Computed values

We ran LDA on LaPt2GeAs [Pmm2] and found that its density of states within about 0.2 eV of the Fermi level is 0.515 states/eV per atom.
When monoclinic RuNiGeSi [Pm, No. 6] is calculated with PBEsol, the density of states within about 0.2 eV of the Fermi level is 0.382 states/eV per atom.